Calculated properties

copper technetium oxide CuTcO4 (P3121) | DFT (r2SCAN) | density: 3.79 g/cm³ | cohesive energy: 4.85 eV/atom
Hf (Cm) | DFT (r2SCAN) | magnetic moment: 0.00 μB/atom
Pd4Al3Sn intermetallic (P21) | DFT (PBEsol) | shear modulus: 64 GPa | Young's modulus: 168 GPa
RbLaZrO4 (P-421m) | DFT (r2SCAN) | magnetic moment: 0.00 μB/atom
half-Heusler TiRuSb (F-43m) | DFT (r2SCAN) | magnetic moment: 0.29 μB/atom
barium lanthanum thorium phosphide Ba5LaTh25P32 (P3m1) | DFT (r2SCAN) | magnetic moment: 0.00 μB/atom
Ni2PtP (Cmcm) | DFT (LDA) | formation energy: -0.52 eV/atom
K12BaY13SbS25 (P1) | hybrid DFT (HSE06) | calculated band gap: 2.11 eV